First-principles data

PBEsol gives the (100) surface plane of Au8 In1 in C2/m (12.9-Å-thick slab) (remark: doubtful) a density of states within about 0.2 eV of the Fermi level of 0.328 states/eV per atom.
HSE06 predicts that the (110) surface of ScCu2Al in Fm-3m (8.7 Å film) has a work function of 3.89 eV.